Computed values

CaAl2Si2 [P63/mmc]
functional: PBEsol
density of states within about 0.4 eV of the Fermi level: 0.216 states/eV per atom

hexagonal GaHf₅Sb₃ [P6₃/mcm], Ge substitutional on Ga, site fraction 1/4
functional: PBEsol
density of states within about 0.4 eV of the Fermi level: 0.415 states/eV per atom

tetragonal ScTe₂Y₂ [P4/mbm]
functional: PBEsol
density of states within about 0.4 eV of the Fermi level: 0.942 states/eV per atom

tetragonal AlZn [P4/nmm], neutral C at an interstitial site, periodic cell with 32 atoms
functional: HSE06
remark: doubtful
density of states within about 0.4 eV of the Fermi level: 0.272 states/eV per atom

orthorhombic GaLa₃Zn₂ [Cmmm]
functional: MVS
density of states within about 0.4 eV of the Fermi level: 0.858 states/eV per atom

orthorhombic B₄Ta₃ [Immm], Ru substitutional on Ta (7-fold site), site fraction 1/15
functional: r2SCAN+SOC
density of states within about 0.4 eV of the Fermi level: 0.285 states/eV per atom

hexagonal InNi₆Sb [P-6m2], neutral In-on-Ni antisite defect (site 2 of 2), periodic cell with 24 atoms
functional: r2SCAN+rVV10
density of states within about 0.4 eV of the Fermi level: 0.687 states/eV per atom

Sc2SbBi [R-3m]
functional: PBEsol
density of states within about 0.4 eV of the Fermi level: 0.226 states/eV per atom

LaFeAl4 [Pmma], Cd substituting for Al (next to 6 Al, 2 Fe and 4 La), 1 in 16
functional: PBEsol
density of states within about 0.4 eV of the Fermi level: 0.643 states/eV per atom

tetragonal In₂IrRh [P4/mmm], Ag substitutional on Rh, site fraction 1/8
functional: PBEsol
density of states within about 0.4 eV of the Fermi level: 0.455 states/eV per atom

trigonal CInNbV [P-3m1], Ga substitutional on In, 25% Ga doping
functional: HSE06
density of states within about 0.4 eV of the Fermi level: 0.387 states/eV per atom

rhombohedral CuLaO₃ [R-3c], Ra substitutional on La, 25% Ra doping
functional: HSE06
density of states within about 0.4 eV of the Fermi level: 0.185 states/eV per atom

rhombohedral Ca₃Ge₂Ni₇ [R-3m]
functional: LAK
density of states within about 0.4 eV of the Fermi level: 0.558 states/eV per atom

cubic Mg₂O₄V [Fd-3m], Au substitutional on vanadium, site fraction 1/4
functional: GAM
density of states within about 0.4 eV of the Fermi level: 0.342 states/eV per atom
largest spin moment on one atom: 0.525 μB

Ba3Rh7B2 [C2/m]
functional: r²SCAN
density of states within about 0.4 eV of the Fermi level: 0.740 states/eV per atom

rhombohedral Al₅NiTi [R3m], Cd substitutional on Al (site 5 of 5), site fraction 1/20
functional: HSE06
density of states within about 0.4 eV of the Fermi level: 0.404 states/eV per atom

tetragonal Ca₂LaRuSr [P4/mmm], neutral La vacancy, periodic cell with 30 atoms
functional: vdW-DF-cx
density of states within about 0.4 eV of the Fermi level: 0.830 states/eV per atom

monoclinic Pd₈Pt₂Rh [C2/m]
functional: PBEsol
density of states within about 0.4 eV of the Fermi level: 1.657 states/eV per atom
shear modulus (Hill average): 65.14 GPa
Young's modulus (Hill average): 178.4 GPa
Poisson's ratio (Hill average): 0.370
longitudinal speed of sound in a polycrystal: 4.746 km/s
transverse speed of sound in a polycrystal: 2.159 km/s

monoclinic AsBa₄In₄P₃ [Pm]
functional: rMS-RPBEl
density of states within about 0.4 eV of the Fermi level: 0.186 states/eV per atom

HfCoNi4 [F-43m]
functional: r²SCAN
density of states within about 0.4 eV of the Fermi level: 0.790 states/eV per atom
spin polarisation near the Fermi level: -38.09 %
largest spin moment on one atom: 1.811 μB

Sc3AsS2 [Immm], neutral As interstitial, 30-atom cell
functional: PBEsol
density of states within about 0.4 eV of the Fermi level: 0.404 states/eV per atom

ZrTiMoCu [F-43m]
functional: vdW-DF2
density of states within about 0.4 eV of the Fermi level: 0.851 states/eV per atom

orthorhombic PdTi₅ [Cmmm], W substitutional on Ti (site 3 of 3), 5% W doping
functional: HSE06
density of states within about 0.4 eV of the Fermi level: 0.750 states/eV per atom

orthorhombic C₅Ge₂Si₃ [Imm2], neutral C-on-Ge antisite defect (next to 2 C), periodic cell with 50 atoms
functional: HSE06
density of states within about 0.4 eV of the Fermi level: 0.056 states/eV per atom

tetragonal AlGe₄Hf₂ [P-4m2], Zr substitutional on Hf, site fraction 1/8
functional: r²SCAN
density of states within about 0.4 eV of the Fermi level: 0.258 states/eV per atom

V2NbGa2 [P4/mbm]
functional: optB86b-vdW
density of states within about 0.4 eV of the Fermi level: 0.624 states/eV per atom

Pd5Zn6 [C2/m], Ag substituting for Pd (site 3 of 3), 1 in 15
functional: PBEsol
density of states within about 0.4 eV of the Fermi level: 0.318 states/eV per atom

monoclinic CoIr₃Pd₂Y₈ [Pm]
functional: HSE06
density of states within about 0.4 eV of the Fermi level: 0.430 states/eV per atom
energy of mixing from Y4Ir2Pd and Y4Co2Pd in the R-3m structure: 1.469 meV/atom

trigonal Ag₂AuIn [P-3m1], neutral In-on-Au antisite defect, periodic cell with 36 atoms
functional: PBEsol
remark: doubtful
density of states within about 0.4 eV of the Fermi level: 0.324 states/eV per atom

cubic NTi₃Zn₃ [Fd-3m], B substitutional on N, site fraction 1/4
functional: PBEsol
density of states within about 0.4 eV of the Fermi level: 0.723 states/eV per atom

L10 titanium aluminide, Mo substitutional on Al, site fraction 1/16
functional: BEEF-vdW
density of states within about 0.4 eV of the Fermi level: 0.884 states/eV per atom

monoclinic Ga₅PbPdRu₅ [C2], close dopant pair
functional: OFR2
density of states within about 0.4 eV of the Fermi level: 0.501 states/eV per atom